Calculated properties

[DFT-HSE06] AsBrCl4 in P-43m: calculated band gap = 1.58 eV
[r2SCAN, of the electrons alone, at long wavelengths] Ba2LaN2Cl in P-3m1: birefringence = 0.219, refractive index = 2.447
[DFT-r2SCAN] Sc16O21 in P-1, no spin: volume = 12.9 Å³/atom
[PBEsol, at 0 K, by one route] monoclinic Pb2DyTaO6 in C2: spontaneous polarisation = 16.0 μC/cm²
[r2SCAN+rVV10] rhombohedral LaThSb2 in R-3m: net magnetic moment = 0.00 μB/atom
[r2SCAN, harmonic] LuNiGa4 in Cmcm, element: Ni: root-mean-square displacement of Ni along one axis at 298 K by r2SCAN = 0.081 Å
[DFT-HSE06] cubic perovskite CsCaCl3: calculated band gap = 6.76 eV
[DFT-r2SCAN] orthorhombic Y2BiPa3O12 in Cmmm (remark: without LO-TO splitting): highest zone-center phonon frequency = 646 cm-1
[DFT-PBEsol] orthorhombic ZrTiN in Cmmm: logarithmic mean energy of the phonons that couple = 28.4 meV, London penetration depth without defects = 64 nm, coherence length without defects = 598 nm, product of λ and the phonons' mean square energy = 541 meV²
[r2SCAN, from the optical spectrum] monoclinic IrPd6Pt9P2 in C2/m: plasma energy of the free electrons = 2.78 eV
[DFT-r2SCAN] trigonal TlSbSiO6 in P-31c: net magnetic moment = 0.00 μB/atom
[PET-MAD, by classical dynamics at 300 K] Hf4N5 in I4/m, temperature: 1600: linear thermal expansion at 300 K in dynamics under a universal potential = 8.7 10⁻⁶/K